First-principles data

## HfZrSbP in P-6m2
LDA results
mean atomic volume: 20 Å³/atom

## BaSrLa<sub>2</sub>N<sub>2</sub>O<sub>2</sub> in R3m, R3m ordering, 20% unlike pairs
r2SCAN results
mean atomic volume: 19 Å³/atom

## Pt<sub>2</sub>NiCu<sub>9</sub> in Cmmm, (001)-plane biaxial strain: +4.5%
PBEsol results
mean atomic volume: 12 Å³/atom

## VP<sub>4</sub> in C2/c, (100)-plane biaxial strain: +1%
PBEsol results
mean atomic volume: 16 Å³/atom

## Fr<sub>3</sub>RbCu<sub>4</sub> in Pmmm, (001)-plane biaxial strain: -1%
PBEsol results
mean atomic volume: 35 Å³/atom

## BaPb<sub>2</sub>Sc<sub>4</sub>O<sub>9</sub> in R-3m
MACE-MPA-0 (machine-learned potential) results
mean atomic volume: 15 Å³/atom

## BeZn<sub>3</sub>S<sub>3</sub>Se in Cm
N12 results
mean atomic volume: 19 Å³/atom

## ordered GaAs<sub>0.8</sub>Sb<sub>0.2</sub> in R-3m
PBEsol results
mean atomic volume: 20 Å³/atom